TlCmS2 (R-3m) was studied in r²SCAN+rVV10, where its m* of holes parallel to the (001) plane equals 0.71 m0 and its hole effective mass along c equals 0.27 m0. Within r2SCAN, Na2Ga2O3 (C2/m) is found to have an effective hole mass along a direction tilted 2° from the normal to the a–b plane of 0.62 m0, a hole effective mass at 2 degrees from the crystallographic a direction of 10 m0 and a mh* along b of 30 m0.